First-principles data

- IrNi3GeSi3 (Pm): PBE mass density 8.228 g/cm³, mean nearest-neighbor separation 2.340 Å, unit cell dimension a 5.282 Å, length of lattice vector b 3.410 Å, lattice parameter c 5.885 Å, β (conventional cell) 90.11 °
- α-B, +3% [1-100] uniaxial strain: PBEsol (remark: without LO-TO splitting) top zone-centre optical mode 1168 cm-1